## PdAsSe, (110)-cut slab, about 9 Å thick, with Te for the outermost Se
r2SCAN meta-GGA results
density of states within about 0.2 eV of the Fermi energy: 0.449 states/eV per atom

## L11 NiCu in R3̄m, (112̄0) surface plane, 6.2 Å film
DFT (PBE) results
density of states within about 0.2 eV of the Fermi energy: 1.200 states/eV per atom

## CoPd in P6̄m2
DFT (PBE) results
density of states within about 0.2 eV of the Fermi energy: 0.968 states/eV per atom
average vF: 3.547 10⁵ m/s
spin polarisation in the vicinity of the Fermi level: -72.84 %
highest spin magnetic moment among all atomic sites: 1.985 μ_B
experiment: CoPd (phase not stated): ordered moment 2 μB (for Co, neutron diffraction)

## Fe₃NiB₂ in Fmm2, (110) surface plane, 5.4 Å film
DFT (PBEsol) results
density of states within about 0.2 eV of the Fermi energy: 0.786 states/eV per atom
spin polarisation in the vicinity of the Fermi level: -39.68 %
highest spin magnetic moment among all atomic sites: 2.645 μ_B